Calculations on the reaction O-H* + Ru(tmm)(CO)3 → O-Ru(CO)3(tmm·H)* (Ru(tmm)(CO)3 = tricarbonyl(trimethylenemethane)ruthenium) at a full inhibitor layer of bis(dimethylamino)dimethylsilane (bound by SiMe2(NMe2)2 + H* → SiC4H12N* + C2H7N; 2.0 per nm²), less one molecule per cell, on β-Si3N4(0001) with 6.0 OH and 6.0 NH per nm² (1.50 nm² cell) with rev-vdW-DF2//r2SCAN+rVV10 (remark: not checked against measurements; the slab has a lower form) yield an ETS − E(separated reactants) of 0.76 eV, an activation barrier from the adsorbed state of 1.40 eV, an ETS(inhibited) − ETS(uninhibited), each at its best site of -0.10 eV and a reaction energy with the products still adsorbed, referenced to the separated reactants of -0.30 eV.
With optB88-vdW//r2SCAN+rVV10, we obtain for the reaction O-H* + MoO2Cl2 → O-MoO2Cl* + HCl at a full inhibitor layer of 1,2-ethanedithiol (bound by ethanedithiol + OH* → C2H5S2* + H2O; 2.7 per nm²), less one molecule per cell, on amorphous Al2O3 with 7.2 OH per nm² (1.11 nm² cell) (remark: not checked against measurements; one patch of a glass that a learned potential made; the slab has a lower form) an ETS − E(separated reactants) of -0.42 eV, an activation barrier from the adsorbed state of 1.09 eV, a reaction energy with the products still adsorbed, referenced to the separated reactants of -1.08 eV and an E(separated products) − E(separated reactants) of -0.43 eV.
Calculations on the reaction MoCl5 → MoCl4* + Cl* at a full inhibitor layer of isopropanol (bound by iPrOH → C3H7O* + ½ H2; 3.9 per nm²) on pristine Mo(110) (in-plane cell area 1.54 nm²) with r2SCAN+rVV10 (remark: not checked against measurements; other bonds change too; the inhibitors move aside, over an unknown barrier) yield an ETS − E(separated reactants) of -5.04 eV and a reaction energy with the products still adsorbed, referenced to the separated reactants of -5.20 eV.
Calculations on the reaction [CH3S]* + Hf(NMe2)4 → NMe2* + [CH3S]Hf(NMe2)3 (Hf(NMe2)4 = tetrakis(dimethylamido)hafnium) at a full inhibitor layer of methanethiol (bound by MeSH → CH3S* + ½ H2; 6.1 per nm²) on pristine Cu(111) (in-plane cell area 1.48 nm²) with rev-vdW-DF2//r2SCAN+rVV10 (remark: not checked against measurements; a lower path may exist; an unconfirmed saddle) yield an ETS − E(separated reactants) of 1.80 eV and an activation barrier from the adsorbed state of 2.39 eV.
With r2SCAN+rVV10, we obtain for the reaction [C6H17NSi2]H* + Ru(EtCp)2 → [C6H17NSi2]Ru(EtCp)* + EtCpH (Ru(EtCp)2 = bis(ethylcyclopentadienyl)ruthenium) at a full inhibitor layer of hexamethyldisilazane (bound by SiMe3(NHSiMe3) → Si2C6H18N* + ½ H2; 1.9 per nm²), less one molecule per cell, on pristine Ru(0001) (in-plane cell area 1.57 nm²) (remark: not checked against measurements; other bonds change too) an ETS − E(separated reactants) of 1.47 eV, a reaction energy with the products still adsorbed, referenced to the separated reactants of 0.96 eV and an E(separated products) − E(separated reactants) of 2.10 eV.
Calculations on the reaction P-O + HF → P-F + H-O of one molecule with one P-O bond in phosphorus-doped oxide (PSG) with 1 P per 8 Si (Si32P4O74 cell) (local environment of one typical 1.57 Å bond: 4 O around the attacked P, 1 P and 1 Si around the departing O, with a 132° bond angle at the latter) with r2SCAN on r2SCAN+rVV10 geometries (remark: barely checked against measurements; the glass is a bond-switching model; other bonds change too; probably about 0.2 eV too low, to judge by coupled cluster on molecules; the highest of 2 saddles; the H passes by way of another atom; a higher saddle may lie on the way) yield an E(TS) − E(free molecule) − E(empty glass) of 1.04 eV and an activation energy Ea from the lowest-energy pre-reaction state at the bond of 1.26 eV.
With r2SCAN+rVV10, we obtain for the reaction HfCp(NMe2)3 → C11H22HfN3* + H* (by C-H scission; HfCp(NMe2)3 = (cyclopentadienyl)tris(dimethylamido)hafnium) at a full inhibitor layer of 2,2,6,6-tetramethyl-3,5-heptanedione (enol) (bound by Hthd → C11H19O2* + ½ H2; 1.3 per nm²) on pristine W(110) (in-plane cell area 1.48 nm²) (remark: not checked against measurements) an ETS − E(separated reactants) of 0.33 eV, an activation barrier from the adsorbed state of 1.12 eV and an ETS(inhibited) − ETS(uninhibited), each at its best site of 3.54 eV.
Calculations on the reaction Al-N + H2O → Al-OH + H-N of one molecule with one Al-N bond in vitreous AlN (for one 2.04 Å bond chosen for a low-energy transition state, attacked Al bonded to 4 N, leaving N bonded to 4 Al at 87°, 114° and 116° to that bond) with rev-vdW-DF2 on r2SCAN+rVV10 geometries (remark: barely checked against measurements; a learned potential made the glass; probably about 0.2 eV too low, to judge by coupled cluster on molecules; the search is unsure in glasses with a metal) yield an E(TS) − E(free molecule) − E(empty glass) of 0.33 eV and an activation energy Ea from the lowest-energy pre-reaction state at the bond of 0.15 eV.
With r2SCAN on r2SCAN+rVV10 geometries, we obtain for the reaction Ta-O + H2O → Ta-OH + H-O of one molecule with one Ta-O bond in amorphous Ta2O5 (at one 1.81 Å bond picked as typical, with the attacked Ta bonded to 5 O, and the leaving O to 2 Ta at an angle of 141° to the bond) (remark: barely checked against measurements; a learned potential made the glass; probably about 0.2 eV too low, to judge by coupled cluster on molecules; the search is unsure in glasses with a metal; the attacked bond doesn't fully break) an E(TS) − E(free molecule) − E(empty glass) of 1.20 eV.
Calculations on the reaction O-H* + Hf(MeCp)2Me(OMe) → O-Hf(MeCp)2(OMe)* + CH4 (Hf(MeCp)2Me(OMe) = methoxo(methyl)bis(methylcyclopentadienyl)hafnium) at a full inhibitor layer of aniline (bound by aniline + OH* → C6H6N* + H2O; 4.2 per nm²), less one molecule per cell, on OH-terminated amorphous HfO2 (6.7 OH nm⁻²) (in-plane cell area 1.19 nm²) with rev-vdW-DF2//r2SCAN+rVV10 (remark: not checked against measurements; a surface atom is drawn up, over an unknown barrier; an unconfirmed saddle; one patch of a glass that a learned potential made) yield an ETS − E(separated reactants) of 1.64 eV, an activation barrier from the adsorbed state of 2.37 eV and an ETS(inhibited) − ETS(uninhibited), each at its best site of 2.05 eV.
With r2SCAN+rVV10, we obtain for the reaction MoO2Cl2 → MoO2Cl* + Cl* at a full inhibitor layer of butanethiol (bound by BuSH → C4H9S* + ½ H2; 5.4 per nm²) on bare Pt(111) (1.67 nm² cell) (remark: not checked against measurements; from a constrained structure, not a true saddle; the top may be a constrained point on the way into the layer) an ETS − E(separated reactants) of 0.89 eV and an ETS(inhibited) − ETS(uninhibited), each at its best site of 2.48 eV.
With rev-vdW-DF2//r2SCAN+rVV10, we obtain for the reaction [C2H3O2]* + Ru(chd)(CO)3 → [C2H3O2]Ru(chd)(CO)2* + CO (Ru(chd)(CO)3 = tricarbonyl(1,3-cyclohexadiene)ruthenium) at a full inhibitor layer of acetic acid (bound by AcOH + OH* → C2H3O2* + H2O; 0.7 per nm²) on methylated a-SiO2 representing SiOCH, with surface densities of 2.8 nm⁻² for Si-CH3 and 1.4 nm⁻² for OH (in-plane cell area 1.45 nm²) (remark: not checked against measurements; an unconfirmed saddle; one patch of a glass that a learned potential made; the slab may have a lower form) an ETS − E(separated reactants) of 1.38 eV and an activation barrier from the adsorbed state of 1.88 eV.
Calculations on the reaction Si-O + NH3 → Si-NH2 + H-O of one molecule with one Si-O bond in porous organosilicate glass (SiCOH) with two methyl groups to three Si (modelled as Si27C18O45H54) (lowest found in a search over such bonds) with PBE0-D3(BJ) on r2SCAN+rVV10 geometries (remark: barely checked against measurements; the glass is a bond-switching model; probably about 0.2 eV too low, to judge by coupled cluster on molecules) yield an E(TS) − E(free molecule) − E(empty glass) of 0.99 eV.
With optB88-vdW//r2SCAN+rVV10, we obtain for the reaction Hf(NEtMe)4 → Hf(NEtMe)3* + NEtMe* (with further changes of bonds; Hf(NEtMe)4 = tetrakis(ethylmethylamido)hafnium) on wz-CoO(0001) with 5.7 bridging OH nm⁻², as a model of the native oxide on cobalt (in-plane cell area 1.40 nm²) (remark: r2SCAN+rVV10 missed its lab check on barriers; a higher saddle may lie on the way; this method nearly closes the oxide's gap) an ETS − E(separated reactants) of -1.75 eV.
Calculations on the reaction [C5H7O2]* + Ru(dmbd)(CO)3 → [C5H7O2]Ru(dmbd)(CO)2* + CO (Ru(dmbd)(CO)3 = tricarbonyl(2,3-dimethylbutadiene)ruthenium) at a full inhibitor layer of acetylacetone (enol) (bound by Hacac → C5H7O2* + ½ H2; 3.4 per nm²), less one molecule per cell, on clean TiN(100) (in-plane cell area 1.78 nm²) with optB88-vdW//r2SCAN+rVV10 (remark: not checked against measurements; from a constrained structure, not a true saddle) yield an ETS − E(separated reactants) of 2.17 eV.
With rev-vdW-DF2 on r2SCAN+rVV10 geometries, we obtain for the reaction Ca-O + H2O → Ca-OH + H-O of one molecule with one Ca-O bond in vitreous CaMgSi2O6 (reaction at one typical 2.27 Å bond, where the attacked Ca has 6 O ligands and the departing O binds 1 Si and 2 Ca at 117° and 135° to that bond) (remark: barely checked against measurements; a learned potential made the glass; other bonds change too; probably about 0.2 eV too low, to judge by coupled cluster on molecules; the search is unsure in glasses with a metal; the attacked bond doesn't fully break) an E(TS) − E(free molecule) − E(empty glass) of 1.42 eV.
Calculations on the reaction Si-O + NH3 → Si-NH2 + H-O of one molecule with one Si-O bond in borophosphosilicate glass (BPSG) with 3 B and 2 P atoms per 14 Si atoms (Si28B6P4O75 cell) (attack at the Si of one SiO4 unit, 1.64 Å bond taken as typical, leaving O shared by 2 Si with a bridging angle of 128°) with r2SCAN+rVV10 (remark: barely checked against measurements; the glass is a bond-switching model; probably about 0.2 eV too low, to judge by coupled cluster on molecules) yield an E(TS) − E(free molecule) − E(empty glass) of 1.70 eV.
With ωB97M-V//r2SCAN+rVV10 with a CCSD(T) cluster correction, we obtain for the reaction SiH2(g) + H* → SiH3* (insertion in a surface bond) at a surface Si atom on hydrogen-covered 4H-SiC(11-20) (in-plane supercell area 1.07 nm²) (remark: not checked against measurements; a structure isn't fully relaxed) a saddle-point energy relative to the separated reactants of -0.66 eV.